Computed values

Q: What does HSE06 ΔSCF on r2SCAN+rVV10 geometries give for a surface Zn atom (bonded to 4 O; 1.3 Å below the adsorbate-free surface's top heavy atom) beside the adsorbed product of the step OH* + H2O2 → OOH* + H2O on hydroxylated w-ZnO(0001) with a bridging OH coverage of 5.6 nm⁻² (coverage 0.92 per nm²) (remark: the slab has an unscreened polarization field; the slab's own field lowers the top's lines by roughly 0.2 eV against the substrate's; the product may have lower forms)?
A: The Zn 2p3/2 binding energy shift relative to the substrate peak is 0.78 eV.